DFT results

## NbO₂ in I4₁/a, V_O⁰ center (site 1 of 2), Nb-rich limit, 24-atom supercell
DFT (PBEsol) results
E_f: 1.92 eV

## sinoite (Si₂N₂O), V_O⁰ center, 30-atom simulation cell, with respect to the elemental phases
DFT (PBE) results
remark: doubtful: it includes the strain energy of another functional's geometry
E_f: 5.17 eV

## 2H-CrSe₂, V_Se⁰ center, Se-rich chemical potentials, 24 atoms per supercell, biaxial ε_∥ = +1% in (0001)
DFT-LDA results
remark: doubtful: it includes the strain energy of another functional's geometry
E_f: 2.87 eV

## Hf4C3N in R-3m, neutral N vacancy, 32-atom cell, from the pure elements
r2SCAN+SOC results
remark: doubtful: it includes the strain energy of another functional's geometry
E_f: 3.74 eV

## Bi₂Pd in I4/mmm, V_Bi⁰ center, Pd-rich limit, 27-atom supercell
PET-OMat-S (machine-learned potential) results
remark: doubtful: it includes the strain energy of another functional's geometry
E_f: -0.07 eV

## ordered PbS₀.₅Se₀.₅ in R3̄m, S_Se⁰ center, biaxial ε_∥ = +1.5% in (0001) ({111} in cubic indices), 28 atoms/cell, μ_i from the pure elements
PET-OMat-S (machine-learned potential) results
E_f: 0.04 eV

## Nb₃S₄ in P6₃/m, Nbᵢ⁰ center, Nb-rich limit, 28-atom supercell
DFT-LDA results
remark: doubtful: it includes the strain energy of another functional's geometry
E_f: 1.83 eV

## zinc-blende BP, B_P⁰ center, P-rich limit, 54-atom supercell
SCAN results
remark: doubtful: it includes the strain energy of another functional's geometry
E_f: 4.77 eV